Calculated properties

formula; symmetry; method; result
Ga3P2As; P3m1; GGA-PBEsol; bulk modulus K 80 GPa
ordered AlP0.5As0.5; Cm; GGA-PBE; lowest ω_opt(Γ) (< 0 if imaginary) 80.69 1/cm